We ran r²SCAN on La2SiO4Te (Pbcm) and found that its electric field gradient (EFG) Vzz at silicon nuclei is 2.29 ×10²¹ V/m², its electric field gradient asymmetry η at the silicon nucleus is 0.11, its electric field gradient (EFG) Vzz at tellurium nuclei is 5.05 ×10²¹ V/m² and its electric field gradient asymmetry η at the tellurium nucleus is 0.09.
We ran r²SCAN on Ca2Cu3ZnGa4 (P-4m2) and found that its C11 is 125 GPa, its C12 is 34.7 GPa, its C13 is 66.8 GPa, its C33 is 109 GPa, its C44 is 33.6 GPa and its C66 is 30.7 GPa.
We ran r²SCAN on Hf2Pt2SnGe (Pm) and found that its calculated Eg is 1.14 eV.
We ran r2SCAN+U+rVV10 on K5V3Cl12 (P-62m) and found that its V/N is 25.4 Å3/atom.
We ran r²SCAN on B82-Zr2Al (P63/mmc) and found that its ⟨ε2^inter⟩ (800–2500 nm) is 24.
When MgMnTe2 (P-4m2) is calculated with HSE, the calculated minimum direct band gap is 3.23 eV and the calculated Eg (with SOC) is 3.05 eV.
When Ca2Ag5Al4 (Fmmm) is calculated with r²SCAN, the Ca 3d partial density of states at the Fermi level per eV per Ca atom is 0.46, the Ag 4d partial density of states at the Fermi level per eV per Ag atom is 0.055 and the Al 3p partial density of states at the Fermi level per eV per Al atom is 0.46.
We ran r2SCAN+rVV10 on CsPbVSe4 (P21/m) and found that its ΔE_hull is 9 meV/atom, its cohesive energy Ec is 3.74 eV per atom, its crystal density is 5.25 g/cc and its heat of formation with spin-orbit effects included is -0.900 eV per atom.